crystal	symmetry	theory	result
SrPdSi₂	Cmcm	r²SCAN	ε2 at 0.5 eV excluding the intraband (Drude) term 39; ε2 at 0.75 eV excluding the intraband (Drude) term 32; ε2 at 1 eV excluding the intraband (Drude) term 22; ε2 at 1.25 eV excluding the intraband (Drude) term 14; ε2 at 1.5 eV excluding the intraband (Drude) term 11; ε2 at 2 eV excluding the intraband (Drude) term 9.0
C₁₆H₁₆Cl₂N₄	P1̄	r2SCAN+rVV10	splitting of the top two valence bands 0.00 eV